Ta2Pd9Zn (P4/mmm), neutral Zn-on-Pd antisite (site 2 of 4), 24-atom cell, from the pure elements
functional: hybrid DFT (HSE06)
remark: doubtful: it includes the strain energy of another functional's geometry
E_f: 1.68 eV

Y2Co2Ga (P4/mbm), neutral Co vacancy, 30-atom cell, from the pure elements
functional: hybrid DFT (HSE06)
remark: doubtful: it includes the strain energy of another functional's geometry
E_f: -0.20 eV

tetragonal intermetallic Rh4Ni (I4/mmm, no. 139), C_i^{×} center, supercell of 25 atoms, under rhodium-rich conditions
functional: r2SCAN+rVV10
E_f: 0.72 eV

monoclinic Cd5Se4Te2Zn (Cm, no. 8), V_Se^{×} center (site 3 of 4), supercell size: 36 atoms, reference: pure elements
functional: DFT (PBEsol)
E_f: 2.65 eV

monoclinic GeSc4Se2Te (P2/m, no. 10), V_Se^{×} center (site 2 of 2), supercell size: 32 atoms, reference: pure elements
functional: optB88-vdW
remark: doubtful: it includes the strain energy of another functional's geometry
E_f: 4.46 eV

Zr4PdAg (P4/mmm), neutral Pd-on-Ag antisite, 24-atom cell, from the pure elements
functional: DFT (PBEsol)
E_f: -0.95 eV

Ag2CuTiS4 (I-42m), neutral Ti vacancy, 40-atom cell, from the pure elements
functional: r2SCAN+D3(BJ)-ATM
E_f: 6.88 eV

tetragonal intermetallic Mg8Bi (I4/mmm, no. 139), V_Mg^{×} center (next to 2 Bi and 10 Mg), supercell of 72 atoms, under magnesium-rich conditions
functional: DFT (PBEsol)
E_f: 0.63 eV

cubic intermetallic TaWCr2 (Fm-3m, no. 225), V_Cr^{×} center, supercell size: 32 atoms, reference: pure elements
functional: BEEF-vdW
E_f: 2.69 eV

monoclinic potassium vanadium sulfide (KV5S8) (C2/m, no. 12), v_V^{×} center (site 3 of 3), supercell size: 28 atoms, reference: pure elements
functional: DFT (PBEsol)
E_f: 2.64 eV

hexagonal intermetallic AuCu2 (P6_3/mmc, no. 194), C_i^{×} center, supercell of 36 atoms, under copper-rich conditions
functional: hybrid DFT (HSE06)
remark: doubtful: it includes the strain energy of another functional's geometry
E_f: 3.84 eV

trigonal intermetallic Ag4CuIn3 (P3m1, no. 156), V_Cu^{×} center, supercell size: 32 atoms, reference: pure elements
functional: r2SCAN+D3(BJ)-ATM
remark: doubtful: it includes the strain energy of another functional's geometry
E_f: 0.11 eV

orthorhombic intermetallic Mg2Ir3Zn3 (Amm2, no. 38), V_Zn^{×} center (12-fold site), supercell size: 24 atoms, reference: pure elements
functional: r2SCAN-L
remark: doubtful: it includes the strain energy of another functional's geometry
E_f: 2.38 eV

cubic intermetallic RhNiAuIn (F-43m, no. 216), V_Ni^{×} center, supercell size: 32 atoms, reference: pure elements
functional: r2SCAN+rVV10
E_f: 0.16 eV

tetragonal strontium rhodium palladium antimonide (Sr2Rh4PdSb3) (P-4m2, no. 115), V_Sb^{×} center (4-fold site), supercell size: 30 atoms, reference: pure elements
functional: N12
remark: doubtful: it includes the strain energy of another functional's geometry
E_f: 3.25 eV

In7AlP4As4 (Cmm2), neutral As vacancy (next to 4 In), 32-atom cell, from the pure elements
functional: DFT (r2SCAN)
E_f: 2.92 eV

Zr6PtGe2 (P31m), neutral Pt-on-Zr antisite (4-fold site), 27-atom cell, from the pure elements
functional: DFT (r2SCAN)
E_f: -0.41 eV

hexagonal intermetallic Mg3Pd (P6_3cm, no. 185), O_i^{×} center, supercell of 24 atoms, under magnesium-rich conditions
functional: MS-B86bl
remark: doubtful: it includes the strain energy of another functional's geometry
E_f: -3.29 eV

triclinic CNTi2 (P-1, no. 2), V_C^{×} center (site 1 of 2), supercell size: 24 atoms, reference: pure elements
functional: DFT (PBEsol)
E_f: 0.96 eV

Y4Bi3 (I-43d), neutral Y interstitial, 28-atom cell, Y-rich
functional: DFT (PBEsol)
E_f: 2.97 eV

triclinic Cd3Pb3S5Se (P1, no. 1), Se_i^{×} center, supercell size: 24 atoms, reference: pure elements
functional: DFT (r2SCAN)
E_f: 1.61 eV

trigonal barium niobium titanium oxide (Ba3Nb2TiO9) (P-3m1, no. 164), F_i^{×} center, supercell size: 30 atoms, reference: pure elements
functional: DFT (r2SCAN)
E_f: -0.97 eV

K2AgCoH6 (P-3m1), neutral K interstitial, 30-atom cell, from the pure elements
functional: DFT-LDA
remark: doubtful: it includes the strain energy of another functional's geometry
E_f: 0.67 eV

Mo4SSe6Te (P3m1), neutral Se interstitial, 48-atom cell, from the pure elements
functional: r2SCAN-L
remark: doubtful: it includes the strain energy of another functional's geometry
E_f: 2.66 eV

monoclinic potassium lead hafnium selenide (K2PbHfSe4) (P2/m, no. 10), K_Pb^{×} center, supercell size: 32 atoms, reference: pure elements
functional: PET-OMat-S (machine-learned potential)
E_f: -0.43 eV

Pt2GaSi (P21/m), neutral Si vacancy, 32-atom cell, from the pure elements
functional: rev-vdW-DF2
remark: doubtful: it includes the strain energy of another functional's geometry
E_f: 2.43 eV

LaScO3 (P-6m2), neutral Sc-on-La antisite, 45-atom cell, from the pure elements
functional: DFT (PBEsol)
E_f: -0.28 eV

KCuSe (P63/mmc), neutral Se vacancy, 24-atom cell, from the pure elements
functional: DFT (PBEsol)
E_f: 4.28 eV

hexagonal niobium tungsten chromium nitride (NbW4CrN6) (P-6m2, no. 187), Cr_W^{×} center (site 2 of 2), supercell size: 48 atoms, reference: pure elements
functional: DFT (r2SCAN)
remark: not the ground state; doubtful: it includes the strain energy of another functional's geometry
E_f: -1.32 eV

monoclinic S4Se2TaW2 (Cm, no. 8), V_Se^{×} center (next to 1 Ta and 2 W), supercell size: 27 atoms, reference: pure elements
functional: LAK
remark: doubtful: it includes the strain energy of another functional's geometry
E_f: 2.41 eV

orthorhombic tin zinc selenide (SnZnSe2) (Pmmn, no. 59), Sn_Zn^{×} center, supercell size: 32 atoms, reference: pure elements
functional: vdW-DF-cx
remark: doubtful: it includes the strain energy of another functional's geometry
E_f: 0.53 eV

Pt3Cu5 (Cmmm), neutral Cu-on-Pt antisite (next to 8 Cu and 4 Pt), 32-atom cell, Pt-rich
functional: PET-OMAD-S (machine-learned potential)
E_f: 0.10 eV